Calculated properties

- ZrNbC<sub>2</sub> (space group R-3m): r²SCAN volume per atom 12 Å³ per atom
- SiPN<sub>3</sub> (space group Cc): r²SCAN volume per atom 11 Å³ per atom
- ZrTi<sub>3</sub>N<sub>3</sub> (space group Cm): r²SCAN volume per atom 12 Å³ per atom
- Nb5MoB12 (space group Pmmm): r²SCAN volume per atom 9 Å³ per atom
- WMoTe<sub>2</sub>S<sub>2</sub> (space group Pmc2<sub>1</sub>): r²SCAN+rVV10 volume per atom 21 Å³ per atom
- BiInSe<sub>3</sub> (space group R3m): r²SCAN+rVV10 volume per atom 27 Å³ per atom
- W2Se3S (space group P3m1): r²SCAN+rVV10 volume per atom 20 Å³ per atom
- KCaHF2 (space group Pnma): r²SCAN volume per atom 17 Å³ per atom